First-principles data

Compound; Space group; Case; Method; Result
GaAl6Sb7; I-4m2; -; PET-OMat-S (machine-learned potential); min. optical phonon freq. at Γ (imag. as negative) 38.82 1/cm
EuPd2Ge2; P4/nmm; at 8 GPa; DFT (PBE); relative volume change -6.899 %